r2SCAN meta-GGA predicts that tetragonal MoSi2(110)/β-Si3N4(0001) coincidence interface with Al substituting for Si (substituting for Si 1.0 Å from the interface plane, one solute atom per 0.53 nm², matched at 3:1 surface cells, rotated by 29.9°, Si3N4 strained by 3.1% and 2.8%) (remark: not checked against measurements; an idealized interface, with no sites tried inside the Si3N4) has an energy of the segregated solute minus that of the solute on a substitutional site in bulk MoSi2 of 0.00 eV. r2SCAN meta-GGA predicts that Al in place of Si at the MoSi2(110) (tetragonal) / TiN(111) (N-terminated) coincidence interface (substituting for Si 2.1 Å from the interface plane, one solute atom per 0.71 nm², matched at 4:9 surface cells, rotated by 0.1°, TiN strained by 0.9% and 0.6%) (remark: not checked against measurements; an idealized interface, with no sites tried inside the TiN) has an energy of the segregated solute minus that of the solute on a substitutional site in bulk MoSi2 of -0.06 eV.